Calculated properties

| compound | functional | Co-Si bond length in the first product (bond formed by the reaction) [Å] | BO_Mayer(Co–Si) of the new bond in product 1 | Hirshfeld charge of Co in the first product [e] | length of the newly formed H–C bond in the second product [Å] | Mayer bond order of the new H-C bond in the second product |
|---|---|---|---|---|---|---|
| gas-phase silylation CoCp2 + SiH4 → Co(SiH3)Cp + CpH | ωB97X-D3(BJ) | 2.38 | 0.96 | 0.26 | 1.11 | 0.92 |